Computed values

Crystal, Symmetry, Case, Method, Remark, Result, expt.
Pt, Fm-3m, "(111) surface, unreconstructed", PBEsol, not checked against measurements, specific surface energy 1.8 J/m2, Pt (Fm-3m): mean surface energy 2.28 J/m² (polycrystal)
free-standing (211) slab of antipolar orthorhombic (Pbca) HfO₂ with 5 cation layers, -, "indexed with a = 10.0 Å, b = 5.2 Å, c = 5.0 Å, 4 × (O → 2 F) per 89 Å² surface cell on each side", LDA on r2SCAN+rVV10 geometries, not checked against measurements, "specific surface energy (mean of both faces, relative to the crystal and free HF and H2O at 0 K) -0.1 J/m2; E − E_ref (ref.: bulk monoclinic P21/c with isolated HF and H₂O at 0 K) 3.8 meV per cation; energy of the parent bulk crystal relative to the bulk monoclinic (P21/c) phase 28.9 meV per cation; reaction energy relative to the bare film per O replaced by 2 F, consuming HF and releasing H₂O (negative if favorable) -2.287 eV; abs(E_vac(top face) − E_vac(bottom face)) 0.00 eV", -
Ir, "Fm3̄m, No. 225", "(7 5 1̄) face, off-cut from (110), not reconstructed", r2SCAN+rVV10 on rescaled PBEsol geometries, not checked against measurements, specific surface energy 3.6 J/m2, -
(0001) slab in vacuum with 7 cation layers cleaved from bulk wurtzite GaN (space group P6_3mc), -, "(2×2) surface cell, OH⁻ on the positive face and H⁺ on the negative face, 3 of each added per 35 Å²", one-shot HSE06 on r2SCAN+rVV10 orbitals and geometries, not checked against measurements, "specific surface energy (mean of both faces, relative to the crystal and free H2O at 0 K) 0.3 J/m2; E − E(bulk P63mc wurtzite + free H₂O) at 0 K 45.7 meV per cation", -
"unsupported monoclinic θ-Al₂O₃(001) film (C2/m, 6 cation layers)", -, "hkl for a 11.8 × 2.9 × 5.6 Å cell, ε_biax = -2%, bare", one-shot HSE06 on r2SCAN+rVV10 orbitals and geometries, not checked against measurements, "specific surface energy (mean of both faces, relative to the equally strained crystal) 1.9 J/m2; energy relative to the bulk α (corundum, R-3c) phase without strain 404.7 meV per cation", -
freestanding (001)-oriented tetragonal Hf₀.₅Zr₀.₅O₂ (P42/nmc) thin film with a thickness of 6 cation layers, -, "Miller indices referred to a 3.6 × 3.6 × 5.2 Å cell, alternating Hf and Zr planes, 1 O each replaced by 2 Cl per surface per 26 Å² cell", one-shot HSE06 on r2SCAN+rVV10 orbitals and geometries, not checked against measurements; it may have no barrier to the lower form; only metastable, "specific surface energy (mean of both faces, relative to the crystal and free HCl and H2O at 0 K) 1.2 J/m2; E − E_ref (ref.: bulk monoclinic P21/c with isolated HCl and H₂O at 0 K) 455.2 meV per cation", -
Ni(221), "Fm3̄m, No. 225", "off-cut from (111), not reconstructed", LDA on rescaled PBEsol geometries, not checked against measurements, specific surface energy 2.8 J/m2, Ni (Fm-3m): mean surface energy 1.86 J/m²
"a free-standing (10-10) film of 10 cation layers cut from α (corundum, R-3c) Ga2O3", -, "indexed on a 5.0 × 5.0 × 13.4 Å cell, bare", one-shot HSE06 on r2SCAN+rVV10 orbitals and geometries, not checked against measurements, specific surface energy (mean of both faces) 1.6 J/m2; excess energy over the bulk β (C2/m) phase 401.9 meV per cation; energy of the parent crystal relative to bulk β (C2/m) 72.4 meV per cation, -
TiN(335), "Fm3̄m, No. 225", "unreconstructed, Ti-terminated (111) terraces, 2nd most stable step-edge termination (PBEsol, μ halfway between the elemental limits), lowest-coordinated atom Ti (CN = 3), +0.33 N per period vs. bulk-plus-terrace stoichiometry", r2SCAN+rVV10 on rescaled PBEsol geometries, "not checked against measurements; run without spin, though a magnetic state lies lower", specific surface energy (chemical potentials midway between the pure elements' limits) 3.9 J/m2, -